DFT results

formula & system & theory & remark & result \\
\hline
gaseous HfF4(PH3)⁻ & doublet, anion of: tetrafluoro(phosphine)hafnium & ωB97X-D3(BJ) & - & Hirshfeld charge of the hafnium atom 0.55 e; lowest Hirshfeld partial charge on any F atom -0.35 e; highest q$_{Hirshfeld}$ among the F atoms -0.34 e; Hirshfeld charge of the phosphine ligand -0.17 e; unpaired spin population on hafnium from Hirshfeld analysis 0.41; lowest Hirshfeld spin population on a single F atom 0.01 \\
amorphous Al$_2$O$_3$ with 7.2 OH/nm² & reaction O-H* + AlMe3 → O-AlMe2* + CH4 (AlMe3 = trimethylaluminium) at a full inhibitor layer of (dimethylamino)trimethylsilane (bound by SiMe3(NMe2) + H* → SiC3H9* + C2H7N; 2.7 per nm²), less one molecule per cell,, 1.11 nm² cell & r2SCAN+rVV10 & one patch of a glass that a learned potential made; the slab has a lower form & reacting H···C separation at the transition state 1.45 angstrom; reacting Al···O separation at the transition state 2.88 angstrom; reacting O···H separation at the transition state 1.19 angstrom; reacting Al···C separation at the transition state 2.11 angstrom \\
In$_2$O$_3$ in the amorphous phase & O atom (bonded to 3 In; 3.35 Å from the defect) at an O vacancy (charge +2; the missing O was bonded to 3 In; nearest metals In at 2.2 Å, In at 2.6 Å, In at 2.7 Å, In at 3.4 Å and In at 3.7 Å) & LAK on r2SCAN geometries & such values missed their lab check; a learned potential made the glass; includes a lasting rearrangement of the glass & ¹⁷O quadrupole coupling constant (C_Q) 4.33 MHz \\
the reaction TiHN* → TiN* + H* on N/Ti-terminated TiN(100) & - & optB88-vdW//rev-vdW-DF2 & this method puts whole depositions too far uphill & reaction energy for separately adsorbed reactants and products 0.99 eV \\
crystalline germanium (Fd-3m) with 6.8×10²⁰ cm⁻³ of antimony impurities occupying 1.56% of the lattice sites & periodic array of neutral dopants, at the undoped r2SCAN lattice, no spin-orbit coupling, conduction band edge taken at L & HSE06 on r2SCAN geometries & not checked against measurements & ε$_F$ − ε$_c$ for rigid undoped-host bands at matched electron concentration 0.401 eV; N(E$_F$) of the undoped host with rigid bands filled to the same electron concentration 4.5e+21 per eV per cm³ \\
amorphous Si2N2O & reaction Si-N + NH3 → Si-NH2 + H-N of one molecule with one Si-N bond, at one 1.69 Å bond picked as typical, with the attacked Si bonded to 1 O and 3 N, and the leaving N to 3 Si at angles of 90° and 156° to the bond & transition-state theory on r2SCAN+rVV10 & not checked against measurements; a learned potential made the glass; may be several orders of magnitude too high; rough, as the saddle's unstable mode wasn't resolved; the attacked bond doesn't fully break; a higher saddle may lie on the way; no tunnelling or back reaction & intrinsic rate constant at 25 °C with the molecule in place at the bond (log10 of the value in s⁻¹) -11.1; decadic logarithm of the rate in s⁻¹, normalised per bond, with the dissolved molecules in equilibrium with 1 bar of gas at 25 °C -37.1 \\
amorphous InGaZnO4 & O atom (neighbours Ga at 1.81 Å (which has 4 O), Ga at 1.85 Å (4 O), Zn at 2.08 Å (4 O)), defect-free, quenched sample 5, 1 eV broadening, energy scale calibrated to ZnO's measured peak & r2SCAN with a full core hole & such values missed their lab check; a learned potential made the glass & O K-edge absorption onset at a cross section of 0.25 Mb 532.73 eV; O K-edge XAS intensity-weighted average energy (IWAE, 528–548 eV) 538.51 eV; position of the only O K-edge absorption peak 535.7 eV \\
single gas-phase pair of neutral Rb and Sn atoms & lowest electronic state found, head-on collision, by centre-of-mass energy & scalar-relativistic r2SCAN & not checked against measurements & distance of closest approach r$_0$ at E = 1 eV 2.400 angstrom; distance of closest approach r$_0$ at E = 3 eV 2.191 angstrom; distance of closest approach r$_0$ at E = 10 eV 1.855 angstrom; distance of closest approach r$_0$ at E = 30 eV 1.542 angstrom; distance of closest approach r$_0$ at E = 100 eV 1.208 angstrom; distance of closest approach r$_0$ at E = 300 eV 0.936 angstrom \\
a-InGaO (In:Ga = 2:1) & Ga atom (neighbours O at 1.83, 1.85, 1.88 and 1.88 Å; nearest metal Ga at 2.87 Å; 2.8 Å from the defect) at interstitial H (charge +1; as a hydroxyl; nearest metals Ga at 2.4 Å, In at 2.7 Å, Ga at 2.8 Å, Ga at 3.0 Å and In at 3.2 Å) & r²SCAN & such values missed their lab check; a learned potential made the glass & gallium-71 quadrupolar coupling C_Q -14.5 MHz; quadrupolar asymmetry parameter η$_Q$ 0.41 \\
P-doped amorphous SiO2 (PSG) with eight Si atoms for every P atom (simulation cell Si$_{32}$P$_4$O$_{74}$) & one Xe atom, at one cell's lowest site, centred 2.72 Å from the nearest atom of the undisturbed glass, closest contact Xe to O 2.98 Å & r2SCAN on r2SCAN+rVV10 geometries & not checked against measurements; the glass is a bond-switching model & solution energy (relative to the free gas, negative if bound) 0.69 eV \\
a-InZnO (In:Zn = 5:1) & O atom (bonded to 4 In; 3.95 Å from the defect) at interstitial H (charge -1; as a hydroxyl; nearest metals In at 2.4 Å, In at 2.7 Å, In at 2.7 Å, In at 2.7 Å and In at 2.8 Å) & r²SCAN & such values missed their lab check; a learned potential made the glass; it may ionize in a larger cell; metals trap two of the electrons, and in HSE06 such forms are almost never as stable as charge +1 & ¹⁷O quadrupole coupling constant (C_Q) -1.60 MHz; quadrupolar asymmetry parameter η$_Q$ 0.78 \\
isolated slab with 5 metal-atom layers built from bulk ferroelectric Pca21 Hf$_{0.5}$Zr$_{0.5}$O$_2$ in the (111) orientation & polar axis c, Hf and Zr in alternate planes, bare & one-shot HSE06 on r2SCAN+rVV10 orbitals and geometries & not checked against measurements; the k-mesh can miss a band edge & ionization energy at the positive polar face 6.05 eV; ionisation energy at the polarisation's negative face 7.95 eV; electron affinity (EA) on the face with positive polarisation charge 2.03 eV; depth of the conduction band minimum below the vacuum level of the negative polar face 3.93 eV; theoretical E$_g$ (counting any surface states) 4.02 eV \\
Al(C2H5)3 adsorbed on Al-terminated RuAl(100) precovered with 2.5 acac per nm² & 1.61 nm² cell, acac: acetylacetonate & rev-vdW-DF2 & - & shortest adsorbate-surface Al-Al bond length 2.62 angstrom; shortest Al–Ru bond length between adsorbate and surface 2.71 angstrom; shortest C–Al bond length between adsorbate and surface 2.21 angstrom; max. Al-C bond length (adsorbate) 2.21 angstrom; d(C–C) in the adsorbate 1.54 angstrom \\
H-passivated Si(100)-2×1 with each dimer atom bonded to one H & reaction Si-H* + Ru(dmpd)2 → Si-Ru(dmpd)* + Hdmpd (with further changes of bonds; Ru(dmpd)2 = bis(2,4-dimethylpentadienyl)ruthenium), 1.18 nm² cell & rev-vdW-DF2//r2SCAN+rVV10 & r2SCAN+rVV10 missed its lab check on barriers; a lower path may exist; crowded by its periodic images; the saddle may be that of another motion & activation energy from the adsorbed state 1.25 eV; apparent barrier (transition state vs. separated reactants) 0.67 eV \\
transition state of the gas-phase reaction Al(CH3CH(CH3)O)(CH3)2 + cyclo[OSiH2OSiH2] → Al(OSiH2OSiH2CH3)(CH3CH(CH3)O)(CH3) & singlet path; second reactant: a molecular model of a siloxane ring of two Si; surface modeled: silica & ωB97X-D3(BJ) & - & breaking aluminum–carbon bond distance 2.21 angstrom; Mayer bond order for the Al-C bond being cleaved 0.42; breaking silicon–oxygen bond distance 1.91 angstrom; Mayer bond order for the Si-O bond being cleaved 0.56; bond-forming Al···O distance 1.78 angstrom; Mayer bond order (MBO) of the Al–O bond being formed 0.75 \\
(2×1) phase of H-covered Si(001) & reaction GeH2(g) + H* → GeH3* (insertion in a surface bond) at a surface Ge atom next to Si, 2.36 nm² cell & HSE06-D3(BJ)//r2SCAN+rVV10 & not checked against measurements & energy of adsorption before reaction, with negative values for bound states -1.13 eV; E(product) − E(separated reactants) -2.42 eV \\
the reaction SiCl2SiCl3* → SiCl3* + SiCl2* on Si-terminated NiSi2(111) & - & RPBE//rev-vdW-DF2 & further bonds break past the saddle & E$_{TS}$ − E$_{IS}$, with the adsorbed reactant as initial state 0.89 eV \\
Ru growth on Ru(10-15) by thermal ALD with alternating pulses of Ru(acac)2(CO)$_2$ and H$_2$O & doses: 10 Pa for 2 s then 100 Pa for 10 s, with 5 s purges, acac: acetylacetonate & a mean-field microkinetic model on optB88-vdW//rev-vdW-DF2 (worse than guessing on published processes) & this model missed its lab check; every site acts as a step edge in the model; the precursor already loosens a ligand as it lands; the model has no sink for the precursor's carbon, so any that stays limits growth; no sign that the precursor is stable & highest temperature of the ALD window, scanned from 50 to 400 °C 400 °C \\
wurtzite AlN with C replacing N at the 180° domain wall on (10-10) & the zigzag inversion boundary IDB*, at +4% biaxial strain across the polar axis, charge -1, one defect per 94 Å² of wall & LDA on r2SCAN+rVV10 geometries & not checked against measurements; uncorrected for its images' field, which can attract the wall & defect-to-DW binding energy (positive means attraction) 0.058 eV; absolute energy difference between the two domains 0.000 eV \\
the gas-phase dissociative ionization e⁻ + FeO(OH) → Fe(OH) + O⁺ + 2 e⁻ & - & ωB97M-V//ωB97X-D3(BJ) & not checked against measurements; a ground state's spin is unsure & reaction threshold energy from thermochemistry at 0 K 18.14 eV \\
substitutional Rh at the Sc site 4.9 Å below the Al/Sc-terminated Al$_3$Sc(111) surface & - & r2SCAN+rVV10 on rescaled rev-vdW-DF2 geometries & the same calculation in rev-vdW-DF2 missed its lab check on pure metals & substitution energy of Rh for Sc relative to bulk Rh and bulk Sc 1.12 eV \\
C* on Mo(110) with 12.5 pre-adsorbed CO* per nm² & 1.12 nm² cell & r2SCAN+rVV10//rev-vdW-DF2 & the same calculation in rev-vdW-DF2 missed its lab check on clean surfaces & formation energy w.r.t. CH$_4$(g) + H$_2$(g) 1.73 eV; ΔΔE_ads vs. clean surface (positive = weaker binding) 0.79 eV \\
gas-phase dissociation HfEt(NMe2)3 → HfEt(NMe2)2 + NMe2 & - & r2SCAN-D4//ωB97X-D3(BJ) & not checked against measurements & bond cleavage energy at 0 K 3.95 eV \\
clean Si(001)-2×1, with its top layer of Sb & neutral C atom on Si's site, 2.36 nm² cell & RPBE//r2SCAN+rVV10 & r2SCAN+rVV10 missed its lab check; includes a rearrangement of the surface & segregation energy from layer 9 to layer 2, negative if favorable -0.05 eV \\